r2SCAN+D3(BJ) gives tetragonal VNO5 in No. 129 a strong-absorption onset (α = 10 μm⁻¹) of 2.106 eV, a reflectance (589 nm) of 23.63 %, a real refractive index (589 nm) of 2.803, a 589 nm extinction coefficient of 0.467, a real refractive index (193 nm) of 1.416 and a 193 nm extinction coefficient of 1.642.
optPBE-vdW gives rhombohedral LiCa2AgCl6 in No. 146 (+2% equibiaxial strain in (0001)) a volume per atom of 25.5 Å³/atom.
HSE03 gives orthorhombic NbW5Mo in No. 42 (+2.25% (001) biaxial strain, out-of-plane dimension fixed) a calculated Eg of 0.00 eV.
LMBJ predicts that cubic Rb3RhH6 in No. 225 (at 3 gigapascals) has a conduction-band effective mass of 0.72 m0.
MACE-MPA-0 (machine-learned potential) predicts that Fe4CoAl2 in R-3m has a lowest optical-branch frequency at the BZ center (negative for an imaginary mode) of 149.2 cm^-1.
SevenNet-l3i5 (machine-learned potential) gives AgAuGa2Se4 in I-4 (+2.25% uniaxial strain along [100], other dimensions held) a strain energy of 2.762 meV atom⁻¹ and a uniaxial normal stress (compression negative) of 1.519 GPa.
Experimentally, unstrained TiCo2Sn (Heusler, L2_1, Fm-3m) has a saturation moment per atom of 0.472 μB. LDA gives Heusler TiCo2Sn in Fm-3m (+3% biaxial strain in the (110) plane) a net spin moment of 0.37 μ_B/atom.
N12 gives orthorhombic PdPt6Ni5 in No. 71 (remark: doubtful: it includes the strain energy of another functional's geometry) a ΔEf of -0.08 eV/atom.
PET-OMAD-S (machine-learned potential) gives trigonal CV2 in No. 164 (+2% equibiaxial strain in (11-20)) a strain energy of 12.13 meV atom⁻¹ and an average in-plane stress (σxx + σyy)/2 (tensile > 0) of 8.929 GPa.
SOGGA predicts that tetragonal Sr2HfNbSe6 in No. 123 has a calculated Eg of 0.00 eV.
MACE-MPA-0 (machine-learned potential) predicts that tetragonal TiFe2Cd in No. 123 has a Hill-averaged shear modulus GH of 54.34 GPa, an E_Hill of 142.4 GPa, a second-order elastic constant C11 of 202.3 GPa, a second-order elastic constant C12 of 51.45 GPa, a second-order elastic constant C13 of 115.8 GPa and a second-order elastic constant C33 of 160.9 GPa.
r2SCAN+D3(BJ) gives trigonal Ga8Se5S3 in No. 156 (at 2 gigapascals) a calculated min. direct gap of 1.560 eV.
HSE06 predicts that Hf2PtGe in P21/m (+1% biaxial strain in the (001) plane) has a calculated Eg of 0.00 eV.
PBEsol gives CoPtCu5 in R3m (+2.4% biaxial strain in the (0001) plane, other dimensions held) a calculated Eg of 0.00 eV.
Experiment gives unstrained SiO2 (amorphous, fused silica) a band gap of 9.0 eV (298 K). SCAN predicts that SiO2 in P6322 (-3% uniaxial strain along [1-100]) (remark: doubtful: the cells may differ in a second way, such as a distortion that only some of them made, so their differences needn't come from the stated change) has a calculated Eg of 6.15 eV.
AM05 predicts that trigonal MoPt3Si5 in No. 156 (remark: doubtful: it includes the strain energy of another functional's geometry) has a ΔEf of -0.35 eV/atom.